Simulation summary

Crystal  Symmetry  Theory  Result
Ba4YRu3O12  Cm  r²SCAN  n-type DOS effective mass 7.5 m_0; effective density of states in the conduction band at room temperature 5.1e+20 cm^-3; energy difference from the first conduction band to the next with the same spin 0.04 eV; m_h* 22 m_0; m*_DOS,h 9.1 m_0; effective density of states for holes at room temperature 6.9e+20 cm^-3
YTeF  P4/nmm  r²SCAN  n-type DOS effective mass 0.77 m_0; effective density of states in the conduction band at room temperature 1.7e+19 cm^-3; gap to the next-higher conduction band 0.95 eV; m_h* 0.51 m_0; m*_DOS,h 2.3 m_0; effective density of states for holes at room temperature 8.7e+19 cm^-3
TlPmMgBr6  P-31c  r2SCAN+rVV10  n-type DOS effective mass 1.2 m_0; effective density of states in the conduction band at room temperature 3.1e+19 cm^-3; gap to the next-higher conduction band 0.03 eV; m_h* 0.86 m_0; m*_DOS,h 0.81 m_0; effective density of states for holes at room temperature 1.8e+19 cm^-3
LiAc4RhO8  Cmmm  r²SCAN  n-type DOS effective mass 19 m_0; effective density of states in the conduction band at room temperature 2.1e+21 cm^-3; energy difference from the first conduction band to the next with the same spin 0.19 eV; m_h* 22 m_0; m*_DOS,h 13 m_0; effective density of states for holes at room temperature 1.2e+21 cm^-3
C8H17ClF2N3O2P  P-1  r2SCAN+rVV10  n-type DOS effective mass 13 m_0; effective density of states in the conduction band at room temperature 1.1e+21 cm^-3; gap to the next-higher conduction band 0.00 eV; m_h* 40 m_0; m*_DOS,h 17 m_0; effective density of states for holes at room temperature 1.7e+21 cm^-3
Ac2CuUS6  C2/m  r²SCAN  n-type DOS effective mass 6.7 m_0; effective density of states in the conduction band at room temperature 4.3e+20 cm^-3; energy difference from the first conduction band to the next with the same spin 0.01 eV; m_h* 3.8 m_0; m*_DOS,h 4.1 m_0; effective density of states for holes at room temperature 2.1e+20 cm^-3
MgNiFe4O8  R3m  r2SCAN+U  n-type DOS effective mass 3.0 m_0; effective density of states in the conduction band at room temperature 1.3e+20 cm^-3; energy difference from the first conduction band to the next with the same spin 0.00 eV; energy of the opposite-spin conduction band minimum above the CBM 0.45 eV; m_h* 3.3 m_0; m*_DOS,h 2.8 m_0
NaBiIn4S8  R3m  r2SCAN+rVV10  n-type DOS effective mass 0.17 m_0; effective density of states in the conduction band at room temperature 1.8e+18 cm^-3; gap to the next-higher conduction band 1.18 eV; m_h* 1.3 m_0; m*_DOS,h 5.4 m_0; effective density of states for holes at room temperature 3.1e+20 cm^-3
Cs3RbCu2F9  P-3m1  r²SCAN  n-type DOS effective mass 14 m_0; effective density of states in the conduction band at room temperature 1.3e+21 cm^-3; energy difference from the first conduction band to the next with the same spin 0.17 eV; m_h* 43 m_0; m*_DOS,h 16 m_0; effective density of states for holes at room temperature 1.6e+21 cm^-3
C12H14Br2CdN2  P2_1/c  r2SCAN+rVV10  n-type DOS effective mass 4.8 m_0; effective density of states in the conduction band at room temperature 2.7e+20 cm^-3; gap to the next-higher conduction band 0.00 eV; m_h* 1.3 m_0; m*_DOS,h 4.6 m_0; effective density of states for holes at room temperature 2.5e+20 cm^-3
SrAl2As2  P2/m  r²SCAN  n-type DOS effective mass 0.55 m_0; effective density of states in the conduction band at room temperature 1e+19 cm^-3; gap to the next-higher conduction band 0.22 eV; m_h* 0.53 m_0; m*_DOS,h 0.70 m_0; effective density of states for holes at room temperature 1.5e+19 cm^-3
AgPF6  R-3m  r2SCAN+rVV10  n-type DOS effective mass 0.58 m_0; effective density of states in the conduction band at room temperature 1.1e+19 cm^-3; m_h* 16 m_0; m*_DOS,h 34 m_0; effective density of states for holes at room temperature 5e+21 cm^-3; splitting of the top two valence bands 0.00 eV